Simulation summary

[GLLB-SC] GeC (R-3m), +1.2% uniaxial strain along [0001]: hole mass (harmonic mean over directions) = 0.300 m_e
[GGA-PBEsol] ordered Ge0.5Si0.5C (P-4m2), uniaxial strain ε = -1% along [001]: hole mass (harmonic mean over directions) = 0.416 m_e, shear modulus (Hill average) = 167.9 GPa, Young's modulus (Hill average) = 396.8 GPa, elastic constant C11 = 462.4 GPa, elastic constant C12 = 30.78 GPa
[rev-vdW-DF2] MgGeN2 (R-3m): hole mass (harmonic mean over directions) = 0.701 m_e
[rev-vdW-DF2] ordered CdS0.5Se0.5 (P-4m2): hole mass (harmonic mean over directions) = 0.188 m_e